Computed values

Formula  Symmetry  Case  Method  Remark  Fermi contact term for ⁶⁹Ga [MHz]  Dipolar hyperfine coupling T(⁶⁹Ga) (A∥ = A_iso + 2T) [MHz]
wurtzite GaN  P63mc  P incorporated on the N sublattice (PN), charge +1, spin 1/2, about C1 symmetry, nucleus: Ga with 3 N at 1.93 Å and 1 P at 2.23 Å, 2.23 Å from the atom with the most spin  r²SCAN on HSE06 geometries  the isotropic part lacks core polarization; in a test radical the isotropic part was over 25% off the all-electron value  -40.2  -1.85